| Crystal | Space group | Case | Functional | Result |
|---|---|---|---|---|
| HfZrS2Se2 | P21/m | neutral Hf vacancy, 24-atom cell | HSE06+D3 | mean radial displacement of the defect's first coordination shell (positive outward) -0.242 Å; greatest distance moved by any host atom 1.836 Å |
| In4GaAs3Sb2 | Cm | - | PET-OMAD-S+D3(BJ) (machine-learned potential) | θ_D^el 219.9 K |